Crystal, System, Functional, Remark, "E(-1/-2) − E_V, with E_V of amorphous La2O3 [eV]"
V_O defect in the interface region of a-La2O3 on a-SiO2, "within non-crystalline La2O3, 2.4 Å from interface no. 1", HISS, one site in one model; the glass itself may hold the carrier; a broken-symmetry spin state; the same calculation in HSE06 missed its lab check, 5.24